Simulation summary

| Crystal | Symmetry | Case | Theory | Remark | Hole effective mass (harmonic mean over directions) [m_0] |
|---|---|---|---|---|---|
| Hf<sub>2</sub>ZrSiSe<sub>8</sub> | P-42m | - | mBJ | doubtful | 0.578 |
| CsRbLi2Cd2Te4 | C222 | - | DFT (LDA) | - | 0.343 |
| ZnGa<sub>2</sub>O<sub>4</sub> spinel | - | under uniaxial strain of +1.6% in the [001] direction, other dimensions fixed | hybrid DFT (HSE06) | doubtful | 1.488 |
| KLuTe<sub>4</sub> | P4/nbm | - | MGGAC | doubtful | 0.387 |